First-principles data

amorphous Al₃O₃N with one added Cu atom, charge q = +2, E_F − E_VBM = E_g/2, mean of the per-cell minimum-energy sites | HSE06 on r2SCAN geometries (remark: not checked against measurements; a learned potential made the glass; charge or spin leaves the guest in some cells; the glass settled further in some cells) | solution energy (against a free Cu atom): -1.13 eV
amorphous SiOCN with 11% H (modelled as Si40O40N18C10H14), one HF molecule, at one cell's lowest site, centred 1.73 Å from the nearest atom of the undisturbed glass, closest contact H to N 1.68 Å | PBE0-D3(BJ) on r2SCAN+rVV10 geometries (remark: not checked against measurements; the glass is a bond-switching model; for the intact gas, which may also react with the glass) | solution energy (from the free gas, negative if bound): -0.56 eV
single Cu impurity atom in fluorosilicate glass (FSG) (SiOF) with 7% F, charge q = +2, E_F − E_VBM = E_g/2, mean of the per-cell minimum-energy sites | DD-PBE0 on r2SCAN geometries (remark: not checked against measurements; the glass is a bond-switching model) | solution energy (against a free Cu atom): 0.15 eV
amorphous Si₃N₄ with one added Ir atom, charge q = +3, E_F − E_VBM = E_g/2, mean of the per-cell minimum-energy sites | DD-PBE0 on r2SCAN geometries (remark: not checked against measurements; a learned potential made the glass; charge or spin leaves the guest in some cells; an electronic state is unsure; the guest binds to a flaw of the glass in some cells) | solution energy (against a free Ir atom): -1.11 eV